Simulation summary

r2SCAN gives Zn substituting for Ge in Heusler FeCo2Ge (Fm-3m) (1 in 8) an electronic DOS in a window of about ±0.4 eV centered on the Fermi energy of 0.203 states/eV per atom, an electron spin polarization in an energy window around EF of 57.72 %, a net μ_spin per cell of 46 μB and a max. atomic spin moment ms of 3.092 μB.
PBEsol predicts that Au substituting for Pt in Mo6PtAg (Pm-3) (1 in 4) has an electronic DOS in a window of about ±0.4 eV centered on the Fermi energy of 0.866 states/eV per atom.
HISS gives the Zr_Hf defect (site 1 of 2) in Hf2InC (#160) (1 out of 14) an electronic DOS in a window of about ±0.4 eV centered on the Fermi energy of 0.211 states/eV per atom.
HSEsol predicts that Au5AgGa (#123) has an electronic DOS in a window of about ±0.4 eV centered on the Fermi energy of 0.251 states/eV per atom.
HSE06 gives the Au_Rh defect (site 2 of 2) in HfNbRh6 (#187) (1 out of 18) an electronic DOS in a window of about ±0.4 eV centered on the Fermi energy of 0.599 states/eV per atom.
PBEsol predicts that the H_i[0] defect in rock-salt LaS (32 atoms per supercell) has an electronic DOS in a window of about ±0.4 eV centered on the Fermi energy of 0.511 states/eV per atom.
r2SCAN predicts that a neutral Sn vacancy (site 1 of 2) in Pb2Sn3HgTe6 (P-1) (36-atom cell) has an electronic DOS in a window of about ±0.4 eV centered on the Fermi energy of 0.338 states/eV per atom.
r2SCAN gives L12 AuCu3 (#221) an electronic DOS in a window of about ±0.4 eV centered on the Fermi energy of 0.271 states/eV per atom.